Computed values

## baddeleyite-type HfO2, (N_i–Ti_Hf) defect complex, charge state -1, at the O site coordinated by 3 Hf at 2.04–2.14 Å
r2SCAN results
Bader effective charge of an individual O atom at a distance of 2.9 Å from the defect center: -1.34 e
Bader effective charge of an individual Hf atom at a distance of 3.0 Å from the defect center: 2.61 e
Bader effective charge of an individual O atom at a distance of 3.2 Å from the defect center: -1.27 e
average net Bader charge of 3 oxygen atoms at a distance of 3.4 Å from the defect centre: -1.31 e
Bader effective charge of an individual Hf atom at a distance of 3.6 Å from the defect center: 2.65 e
Bader effective charge of an individual Hf atom at a distance of 3.7 Å from the defect center: 2.64 e